Compound & Symmetry & Functional & Result \\
\hline
K3NpMo2O10 & P-1 & r²SCAN & effective mass of holes in the a direction 41 m₀ \\
IrNb4S8 & P63/mmc, hexagonal & r²SCAN & calculated Eg^SOC 0.00 eV \\